Computed values

With MACE-MPA-0 (machine-learned potential), we obtain for HfNi2Si2 [I4/mmm] a heat of formation of -0.77 eV atom⁻¹.
Calculations on ScCu2N2Cl [P-6m2] with r²SCAN yield a heat of formation of -0.41 eV atom⁻¹.
With PBE, we obtain for Mg2TiGeO6 [R3] a heat of formation of -2.50 eV atom⁻¹.
Calculations on ordered GaAs0.75P0.25 [P-43m] with PBE yield a heat of formation of -0.36 eV atom⁻¹.
Calculations on ordered GaAs0.2Sb0.8 [R3m] with r²SCAN yield a heat of formation of -0.26 eV atom⁻¹.
Calculations on In3Ga3AsSb5 [Cm] with PBEsol (remark: doubtful: it includes the strain energy of another functional's geometry) yield a heat of formation of -0.11 eV atom⁻¹.
Calculations on TiWCN [P3m1] with r²SCAN (remark: doubtful: it includes the strain energy of another functional's geometry) yield a heat of formation of -0.81 eV atom⁻¹.
With PBE, we obtain for PbMg2S3O12 [P63/m] a heat of formation of -1.80 eV atom⁻¹.
Calculations on Mg3Sn2SiN6 [P31m] with PBE+D3 yield a heat of formation of -0.67 eV atom⁻¹.
With optB88-vdW, we obtain for a free-standing 2D crystal of NbSnS3Se [Cm] (layer count 1) (remark: doubtful: it includes the strain energy of another functional's geometry) a heat of formation of -0.71 eV atom⁻¹.
With r2SCAN+D3(BJ), we obtain for ordered CdSnAs1.5P0.5 [C2] (remark: doubtful: it includes the strain energy of another functional's geometry) a heat of formation of -0.17 eV atom⁻¹.
Calculations on Sn3Se2S4 [P-1] with r2SCAN+D3(BJ)-ATM (remark: doubtful: it includes the strain energy of another functional's geometry) yield a heat of formation of -0.53 eV atom⁻¹.
With LDA, we obtain for MgNSe3 [R-3] (remark: doubtful: it includes the strain energy of another functional's geometry) a heat of formation of -0.08 eV atom⁻¹.
Calculations on Ru2FeSn [Fm-3m] with PBEsol yield a heat of formation of 0.02 eV atom⁻¹.
With PBEsol, we obtain for a free-standing 2D crystal of ordered GeSe0.5S0.5 (remark: doubtful: it includes the strain energy of another functional's geometry) a heat of formation of -0.19 eV atom⁻¹.
With PBE, we obtain for ordered LuScAs0.5P1.5 [I4/mmm] a heat of formation of -1.50 eV atom⁻¹.